Task: estimate the r2SCAN+rVV10 result for the reaction O-InMe2* + H2Se → O-InMe(SeH)* + CH4 (co-reactant's ligand exchange; following O-H* + InMe3 → O-InMe2* + CH4; the grafted In is bonded to one O and one OH of the surface) on α-cristobalite SiO2(101) with a single-silanol density of 4.9 nm⁻² (1.63 nm² cell) (remark: charges from the smooth valence density).
Answer: AIM charge of the reacting O atom in the transition structure -1.46 e, AIM charge of the reacting In atom in the transition structure 1.44 e, AIM charge of the reacting C atom in the transition structure -0.47 e and AIM charge of the reacting Se atom in the transition structure -0.41 e